Q: What does DFT-PBEsol give for ScNbO4 (I41/a) (remark: doubtful: the cell is unstable against strain in DFT)?
A: The elastic constant C11 is 337.8 GPa, the elastic constant C12 is 138.0 GPa, the elastic constant C13 is 70.55 GPa, the elastic constant C33 is 249.6 GPa and the elastic constant C44 is 18.11 GPa.